First-principles data

orthorhombic Zr<sub>3</sub>SnN [No. 63] by r²SCAN → magnetic moment 0.0 μB/atom
triclinic Ca<sub>32</sub>MnTi<sub>7</sub>N<sub>32</sub> [No. 1] by r2SCANh → volume 16 Å³/atom
cubic ordered In<sub>0.75</sub>Al<sub>0.25</sub>P [No. 215] by G0W0 from r2SCAN (with r2SCAN's spin-orbit coupling added) → theoretical least direct gap by G0W0 with spin-orbit coupling 2.10 eV, theoretical excess of the least direct gap over the band gap by G0W0 with spin-orbit coupling 0.00 eV
cubic ordered ZnTe<sub>0.75</sub>Se<sub>0.25</sub> [No. 215], As atom occupying a Te lattice site (AsTe) by the study of a defect in DD-RSH-CAM (in r2SCAN+rVV10's lattice) → defect's acceptor level by DD-RSH-CAM, above the valence-band top 0.35 eV, defect's deepest level by DD-RSH-CAM, from the nearer band edge 0.35 eV
tetragonal Ba<sub>2</sub>Mg<sub>5</sub>Pb<sub>3</sub> [No. 115] by r²SCAN → shear modulus 22 GPa, Young's modulus 53 GPa
layered perovskite Sr<sub>2</sub>Nb<sub>2</sub>O<sub>7</sub> [No. 36] by DD-r2SCANH with spin-orbit coupling → excess of the least direct gap over the band gap by DD-r2SCANH 0.21 eV
orthorhombic CsAlSiO<sub>4</sub> [No. 62] by r²SCAN → density 3.65 g/cm³, energy above competing phases -51 meV/atom, cohesive energy 5.93 eV/atom
monoclinic ordered Mg<sub>0.25</sub>Zn<sub>0.75</sub>O [No. 8], neutral missing O atom (VO), O-rich conditions by HSE06 → formation energy 4.1 eV